r²SCAN gives monoclinic AgS2 in P2/c a states at the Fermi level of 0.15 per eV per atom.
r²SCAN gives orthorhombic BiRh2La in Pnma a states at the Fermi level of 0.80 per eV per atom.
r²SCAN predicts that cubic PtMg23Y6 in Fm-3m has a states at the Fermi level of 0.78 per eV per atom.
r2SCAN+rVV10 gives tetragonal Bi3La4Sr2N2 in I4/mmm a states at the Fermi level of 0.28 per eV per atom.